Computed values

DD-r2SCAN gives Hf-site Ir in monoclinic HfO2 (space group P21/c) (net spin 0 μB at charge -1 and 1 μB at charge -2) (remark: a lower electronic state was found; one charge is never the lowest (negative U); one vibration describes it poorly; such barriers missed their lab check, and real ones can be far lower) a classical thermal barrier for electron capture from the 1D configuration-coordinate model, starting charge state -1 of 0.04 eV and a Marcus barrier for electron capture in charge state -1 of 0.10 eV.